Formula	Symmetry	Case	Method	Result
2H-tungsten disulfide	No. 194	point defect Fe$_{i}$	DFT-HSE06	distance from the Fe atom to its nearest neighbour, S (charge +2) 2.44 Å; distance from the Fe atom to its nearest neighbour, S (charge +1) 2.17 Å; distance from the Fe atom to its nearest neighbour, S (charge 0) 2.16 Å
3R-molybdenum disulfide	No. 160	point defect Fe$_{i}$	DFT-HSE06	distance from the Fe atom to its nearest neighbour, S (charge +2) 2.36 Å; distance from the Fe atom to its nearest neighbour, S (charge +1) 2.32 Å